* ZnSe/CdSe grown on Zn₀.₅₂Cd₀.₄₈Se(001): HSE06 + SOC conduction-band edge of CdSe above that of ZnSe -0.746 eV, valence-band edge of ZnSe above that of CdSe 0.00114 eV, computed bandgap of ZnSe 2.04 eV, computed bandgap of CdSe 1.30 eV [lab value: the interface of CdSe with ZnSe: conduction band offset = 826 meV (in size), valence band offset = 230 meV (in size)]
* Ga₀.₇₅Al₀.₂₅As/Ga₀.₅Al₀.₅As grown on GaAs(001): HSE06 + SOC conduction-band edge of Ga0.5Al0.5As above that of Ga0.75Al0.25As 0.189 eV, valence-band edge of Ga0.75Al0.25As above that of Ga0.5Al0.5As 0.143 eV, computed bandgap of Ga0.75Al0.25As 1.62 eV, computed bandgap of Ga0.5Al0.5As 1.96 eV
* Ba0.5Sr0.5HfO3/Sr0.5Pb0.5HfO3 on Sr0.5Pb0.5HfO3(001): a dielectric-dependent hybrid + SOC (remark: this method failed a lab check: barrier for electrons) conduction-band edge of Sr₀.₅Pb₀.₅HfO₃ above that of Ba₀.₅Sr₀.₅HfO₃ -0.494 eV
* AlP/In0.1875Al0.8125P on GaP(001): HSE06 + SOC conduction-band edge of In₀.₁₈₇₅Al₀.₈₁₂₅P above that of AlP 0.0678 eV, valence-band edge of AlP above that of In₀.₁₈₇₅Al₀.₈₁₂₅P -0.200 eV, computed bandgap of AlP 2.20 eV, computed bandgap of In₀.₁₈₇₅Al₀.₈₁₂₅P 2.07 eV
* Al₀.₅In₀.₅As/Al₀.₃₁₂₅In₀.₆₈₇₅As grown on InP(001): HSE06 + SOC conduction-band edge of Al0.3125In0.6875As above that of Al0.5In0.5As -0.258 eV, valence-band edge of Al0.5In0.5As above that of Al0.3125In0.6875As -0.168 eV, computed bandgap of Al0.5In0.5As 1.43 eV, computed bandgap of Al0.3125In0.6875As 1.00 eV
* Ga₀.₆₈₇₅In₀.₃₁₂₅As/Al₀.₀₆₂₅Ga₀.₉₃₇₅As₀.₇₅Sb₀.₂₅ grown on GaAs(001): HSE06 + SOC conduction-band edge of Al0.0625Ga0.9375As0.75Sb0.25 above that of Ga0.6875In0.3125As 0.366 eV, valence-band edge of Ga0.6875In0.3125As above that of Al0.0625Ga0.9375As0.75Sb0.25 -0.219 eV, computed bandgap of Ga0.6875In0.3125As 0.878 eV, computed bandgap of Al₀.₀₆₂₅Ga₀.₉₃₇₅As₀.₇₅Sb₀.₂₅ 1.03 eV
* KSb₀.₅Ta₀.₅O₃/SrSnO₃ grown on CaZr₀.₇₅Ti₀.₂₅O₃(001): a dielectric-dependent hybrid + SOC (remark: this method failed a lab check: barrier for electrons) conduction-band edge of SrSnO3 above that of KSb0.5Ta0.5O3 -0.704 eV
* In0.375Ga0.625As/In0.8125Ga0.1875P on In0.6875Ga0.3125As(001): HSE06 + SOC conduction-band edge of In₀.₈₁₂₅Ga₀.₁₈₇₅P above that of In₀.₃₇₅Ga₀.₆₂₅As 0.381 eV, valence-band edge of In₀.₃₇₅Ga₀.₆₂₅As above that of In₀.₈₁₂₅Ga₀.₁₈₇₅P 0.389 eV, computed bandgap of In₀.₃₇₅Ga₀.₆₂₅As 0.460 eV, computed bandgap of In₀.₈₁₂₅Ga₀.₁₈₇₅P 1.23 eV
* In₀.₄₃₇₅Al₀.₃₇₅Ga₀.₁₈₇₅As/Al₀.₆₈₇₅Ga₀.₃₁₂₅As₀.₆₈₇₅Sb₀.₃₁₂₅ grown on InP(001): HSE06 + SOC conduction-band edge of Al₀.₆₈₇₅Ga₀.₃₁₂₅As₀.₆₈₇₅Sb₀.₃₁₂₅ above that of In₀.₄₃₇₅Al₀.₃₇₅Ga₀.₁₈₇₅As 0.493 eV, valence-band edge of In₀.₄₃₇₅Al₀.₃₇₅Ga₀.₁₈₇₅As above that of Al₀.₆₈₇₅Ga₀.₃₁₂₅As₀.₆₈₇₅Sb₀.₃₁₂₅ -0.189 eV, computed bandgap of In₀.₄₃₇₅Al₀.₃₇₅Ga₀.₁₈₇₅As 1.20 eV, computed bandgap of Al₀.₆₈₇₅Ga₀.₃₁₂₅As₀.₆₈₇₅Sb₀.₃₁₂₅ 1.50 eV
* Ge₀.₉₃₇₅Si₀.₀₆₂₅/Al₀.₅Ga₀.₅As₀.₅P₀.₄₃₇₅Sb₀.₀₆₂₅ grown on Ge(110): HSE06 + SOC (remark: this method failed a lab check: barrier for electrons) conduction-band edge of Al0.5Ga0.5As0.5P0.4375Sb0.0625 above that of Ge0.9375Si0.0625 0.214 eV
* GaAs/Al₀.₆₈₇₅Ga₀.₃₁₂₅As₀.₇₅P₀.₂₅ grown on GaAs(001): HSE06 + SOC conduction-band edge of Al₀.₆₈₇₅Ga₀.₃₁₂₅As₀.₇₅P₀.₂₅ above that of GaAs 0.134 eV, valence-band edge of GaAs above that of Al₀.₆₈₇₅Ga₀.₃₁₂₅As₀.₇₅P₀.₂₅ 0.475 eV, computed bandgap of GaAs 1.30 eV, computed bandgap of Al₀.₆₈₇₅Ga₀.₃₁₂₅As₀.₇₅P₀.₂₅ 1.91 eV
* Ga0.8125In0.1875Sb/Al0.75In0.25Sb grown on Al0.75In0.25Sb(001): HSE06 + SOC conduction-band edge of Al0.75In0.25Sb above that of Ga0.8125In0.1875Sb 0.807 eV, valence-band edge of Ga0.8125In0.1875Sb above that of Al0.75In0.25Sb 0.379 eV, computed bandgap of Ga0.8125In0.1875Sb 0.232 eV, computed bandgap of Al0.75In0.25Sb 1.42 eV
* β-In0.5Al0.5GaO3/β-AlGa0.5In0.5O3 grown on β-AlGa0.5In0.5O3(010): a dielectric-dependent hybrid + SOC conduction-band edge of β-AlGa0.5In0.5O3 above that of β-In0.5Al0.5GaO3 0.164 eV, computed bandgap of β-In0.5Al0.5GaO3 4.69 eV, computed bandgap of β-AlGa0.5In0.5O3 5.14 eV
* β-Al0.25Ga1.75O3/β-In0.25Ga1.75O3 on β-In0.25Ga1.75O3(−201): a dielectric-dependent hybrid + SOC conduction-band edge of β-In₀.₂₅Ga₁.₇₅O₃ above that of β-Al₀.₂₅Ga₁.₇₅O₃ -0.139 eV, computed bandgap of β-Al₀.₂₅Ga₁.₇₅O₃ 4.97 eV, computed bandgap of β-In₀.₂₅Ga₁.₇₅O₃ 4.76 eV
* Cd₀.₅₆₂₅Zn₀.₄₃₇₅Se/Hg₀.₁₈₇₅Cd₀.₀₆₂₅Mg₀.₇₅Se grown on Zn₀.₃₇₅Cd₀.₆₂₅Se(001): HSE06 + SOC conduction-band edge of Hg0.1875Cd0.0625Mg0.75Se above that of Cd0.5625Zn0.4375Se 0.273 eV, valence-band edge of Cd0.5625Zn0.4375Se above that of Hg0.1875Cd0.0625Mg0.75Se 0.378 eV, computed bandgap of Cd0.5625Zn0.4375Se 1.67 eV, computed bandgap of Hg₀.₁₈₇₅Cd₀.₀₆₂₅Mg₀.₇₅Se 2.32 eV
* MgS/CdS grown on CdS(110): HSE06 + SOC conduction-band edge of CdS above that of MgS -1.23 eV, valence-band edge of MgS above that of CdS -0.664 eV, computed bandgap of MgS 4.00 eV, computed bandgap of CdS 2.11 eV